DFT results

r²SCAN+rVV10 predicts that a vacuum-separated Hf0.5Zr0.5O2 (001) slab containing 6 cation planes and constructed from the tetragonal structure (space group P42/nmc) (indexed with a = 3.6 Å, b = 3.6 Å, c = 5.2 Å, Hf and Zr on alternating planes, each surface with 2 added O in peroxide form per 26 Å²) (remark: not checked against measurements) has a Δd_1,2/d_bulk (cation layers counted from the surface, average of both surfaces) of 0.7 %, a Δd_2,3/d_bulk (cation layers counted from the surface, average of both surfaces) of 0.3 % and a Δd_3,4/d_bulk (cation layers counted from the surface, average of both surfaces) of 0.3 %. r²SCAN+rVV10 predicts that a free-standing SnO2(101) thin film (rutile, P42/mnm, 6 cation layers) (before adsorption) (remark: this method missed its lab check) has a Δd_1,2/d_bulk (cation layers counted from the surface, average of both surfaces) of -1.7 %, a Δd_2,3/d_bulk (cation layers counted from the surface, average of both surfaces) of 0.5 % and a Δd_3,4/d_bulk (cation layers counted from the surface, average of both surfaces) of -0.2 %. r²SCAN+rVV10 gives an unsupported (-101) nanosheet comprising 8 cationic layers of m-HfO2 (P21/c) (3 H2O adsorbed on each surface per 35 Å² cell) (remark: not checked against measurements; sensitive to the arrangement of H) a percent change in the distance between cation planes 1 and 2 with respect to the bulk (counting from the side with the higher vacuum level) of 1.3 %, a percent change in the distance between cation planes 2 and 3 with respect to the bulk (counting from the side with the higher vacuum level) of 0.9 %, a percent change in the distance between cation planes 3 and 4 with respect to the bulk (counting from the side with the higher vacuum level) of 0.1 %, a percent change in the distance between cation planes 4 and 5 with respect to the bulk (counting from the side with the higher vacuum level) of 0.6 %, a percent change in the distance between cation planes 5 and 6 with respect to the bulk (counting from the side with the higher vacuum level) of 0.2 % and a percent change in the distance between cation planes 6 and 7 with respect to the bulk (counting from the side with the higher vacuum level) of 1.0 %. r²SCAN+rVV10 gives a free-standing (100) film of 6 cation layers cut from β (C2/m) Ga2O3 (indexed on a 12.2 × 3.0 × 5.8 Å cell, 2×1 cell, with 2 HF taken up on each face per 35 Å² cell) (remark: not checked against measurements) a Δd_1,2/d_bulk (cation layers counted from the surface, average of both surfaces) of -0.1 %, a Δd_2,3/d_bulk (cation layers counted from the surface, average of both surfaces) of 0.2 % and a Δd_3,4/d_bulk (cation layers counted from the surface, average of both surfaces) of -0.1 %. r²SCAN+rVV10 predicts that an unsupported (100) nanosheet comprising 6 cationic layers of m-ZrO2 (P21/c) (2 NH3 adsorbed on each surface per 28 Å² cell) (remark: not checked against measurements) has a Δd_1,2/d_bulk (cation layers counted from the surface, average of both surfaces) of -1.4 %, a Δd_2,3/d_bulk (cation layers counted from the surface, average of both surfaces) of 0.2 % and a Δd_3,4/d_bulk (cation layers counted from the surface, average of both surfaces) of -0.3 %. r²SCAN+rVV10 gives a free-standing (001) film of 10 cation layers cut from anatase (I41/amd) TiO2 (bare) (remark: this method missed its lab check) a Δd_1,2/d_bulk (cation layers counted from the surface, average of both surfaces) of -2.8 %, a Δd_2,3/d_bulk (cation layers counted from the surface, average of both surfaces) of 0.3 %, a Δd_3,4/d_bulk (cation layers counted from the surface, average of both surfaces) of -0.1 %, a Δd_4,5/d_bulk (cation layers counted from the surface, average of both surfaces) of -0.2 % and a Δd_5,6/d_bulk (cation layers counted from the surface, average of both surfaces) of -0.1 %. r²SCAN+rVV10 predicts that a free-standing (100) film of 6 cation layers cut from body-centred tetragonal (P42/mnm) ZnO (clean slab, indexed to a 5.5 × 5.5 × 3.3 Å bulk cell) (remark: this method missed its lab check) has a Δd_1,2/d_bulk (cation layers counted from the surface, average of both surfaces) of -4.6 %, a Δd_2,3/d_bulk (cation layers counted from the surface, average of both surfaces) of -1.1 % and a Δd_3,4/d_bulk (cation layers counted from the surface, average of both surfaces) of -0.5 %. r²SCAN+rVV10 predicts that an unsupported 12-cation-layer slab model of the (10-10) surface of α-Al2O3 (corundum, R-3c) (indexed with a = 4.8 Å, b = 4.8 Å, c = 13.0 Å, coverage of 6 HF per 62 Å² on each surface) (remark: not checked against measurements) has a Δd_1,2/d_bulk (cation layers counted from the surface, average of both surfaces) of 4.4 %, a Δd_2,3/d_bulk (cation layers counted from the surface, average of both surfaces) of -1.6 %, a Δd_3,4/d_bulk (cation layers counted from the surface, average of both surfaces) of 1.1 %, a Δd_4,5/d_bulk (cation layers counted from the surface, average of both surfaces) of -0.5 %, a Δd_5,6/d_bulk (cation layers counted from the surface, average of both surfaces) of 0.3 % and a Δd_6,7/d_bulk (cation layers counted from the surface, average of both surfaces) of -0.1 %. r²SCAN+rVV10 predicts that a free-standing (10-10) film of 4 cation layers cut from wurtzite (P63mc) GaN (bare) (remark: this method missed its lab check) has a Δd_1,2/d_bulk (cation layers counted from the surface, average of both surfaces) of -2.8 % and a Δd_2,3/d_bulk (cation layers counted from the surface, average of both surfaces) of -0.9 %. r²SCAN+rVV10 gives a free-standing (100) film of 7 cation layers cut from body-centred tetragonal (P42/mnm) AlN (clean slab, indexed to a 5.3 × 5.3 × 3.1 Å bulk cell) (remark: this method missed its lab check) a Δd_1,2/d_bulk (cation layers counted from the surface, average of both surfaces) of -5.3 %, a Δd_2,3/d_bulk (cation layers counted from the surface, average of both surfaces) of -1.2 % and a Δd_3,4/d_bulk (cation layers counted from the surface, average of both surfaces) of -0.4 %.